First-principles data

r2SCAN+rVV10 predicts that the (10-11) surface plane of aluminum carbide (Al3C) [R-3m] has a γ_surf of 1.56 J m-2.